Computed values

1. monoclinic PrMn7O12: r2SCAN+U closest Mn–O contact distance 1.94 Å, closest Pr–O contact distance 2.63 Å
2. As1 K1 Zn1 [P6_3/mmc]: r2SCAN+rVV10 mean atoms-in-molecules (AIM) charge on K 0.76 e, mean atoms-in-molecules (AIM) charge on Zn 0.36 e, mean atoms-in-molecules (AIM) charge on As -1.13 e
3. B1 Co3 Fe1 La1 [P6/mmm]: r2SCAN meta-GGA La 5d orbital occupancy per atom 2.5, lanthanum 5d band centre (filled states only, Fermi level at zero) -2.87 eV, La 4f orbital occupancy per atom 0.3, lanthanum 4f band centre (filled states only, Fermi level at zero) -1.80 eV, Fe 3d orbital occupancy per atom 6.6, iron 3d band centre (filled states only, Fermi level at zero) -3.05 eV
4. Li4PuO4 [C2/m]: r2SCAN+U unsigned on-site spin magnetic moment (Pu, w/ SOC) 3.31 Bohr magnetons
5. Ag1 Hg2 O4 P1 [Pbam]: r2SCAN meta-GGA electron mass parallel to the c-axis 0.23 m₀, electron effective mass me* along the b direction 0.48 m₀, electron effective mass along the a axis 0.58 m₀
6. ordered Ba0.5Sr0.5Te2 [P4/nbm]: r2SCAN+rVV10 distance to the convex hull 14 meV/atom, cohesive energy of the solid 3.75 eV/atom, D_calc 5.58 g cm⁻³, energy of formation including the spin-orbit interaction -1.382 eV/atom
7. V4Ga5Al [P4/m]: r2SCAN meta-GGA elastic stiffness C11 219 GPa, elastic stiffness C12 76.4 GPa, elastic stiffness C13 71.6 GPa, elastic stiffness C33 225 GPa, elastic stiffness C44 97.1 GPa, elastic stiffness C66 66.9 GPa
8. ordered Ba0.5Sr0.5Ga [P4/mmm]: r2SCAN meta-GGA fraction of daylight transmitted by a 10-nm-thick film 32 %, energy width ΔE of the hyperbolic window 0.00 eV, ⟨ε2^inter⟩ (800–2500 nm) 23
9. ordered Ba0.8Ca0.2Se [R-3m]: r2SCAN+rVV10 calcium electric field gradient (Vzz) 0.97 ×10²¹ V/m², asymmetry parameter of the electric field gradient at Ca 0.00, size of the Ca NMR quadrupolar coupling CQ 0.953 MHz, max. NQR freq. (Ca) 0.204 MHz
10. Pd4Zn2GaSn [P4/mmm]: r2SCAN meta-GGA shear modulus of elasticity 34.0 GPa, Young's modulus of elasticity 94.9 GPa, negative ratio of transverse to axial strain 0.40, D_calc 10.3 g cm⁻³, bulk modulus −V(∂P/∂V) 152 GPa, universal anisotropy index A^U 3.6
11. Fe4 Pd2 Rh5 [C2/m]: r2SCAN meta-GGA Fe 3d orbital occupancy per atom 6.4, iron 3d band centre (filled states only, Fermi level at zero) -3.63 eV, Rh 4d orbital occupancy per atom 8.3, rhodium 4d band centre (filled states only, Fermi level at zero) -2.71 eV, Pd 4d orbital occupancy per atom 9.3, palladium 4d band centre (filled states only, Fermi level at zero) -3.21 eV
12. Al2 Fe3 Ni3 [Pmmm]: r2SCAN meta-GGA μ_Al -0.05 Bohr magnetons
13. Ca2 Ga4 Ir1 Pd3 [P-4m2]: r2SCAN meta-GGA formation enthalpy -0.7 eV/atom
14. As4 Ca3 Pt2 [C2/m]: r2SCAN meta-GGA Fermi-level DOS including spin-orbit effects 0.33 per eV per atom
15. Pd3In [Pmmn]: r2SCAN meta-GGA interband ε2 at 3 eV 9.4, interband ε2 at 5 eV 5.1
16. Al1 Cu1 O8 S2 [C2/m]: r2SCAN meta-GGA valence-band separation Ev1 − Ev2 0.19 eV